Computed values

Within r²SCAN, the recoil ejection of S from the surface of (001) face of monoclinic HfO2, reconstructed while bare and then modified by O-to-S exchange at 11.4 per nm² (sulfur at a depth of 1.84 Å from the slab's highest atom, attached through 6 S–Hf bonds, recoiling perpendicularly outward, 0 K, 1.06 nm² cell) is found to have a mean length of its S-Hf bonds to the surface (before the kick) of 2.89 Å, a Bader charge of the kicked S (before the kick) of -1.16 e and a mean Bader charge of the Hf bonded to it (before the kick) of 2.40 e.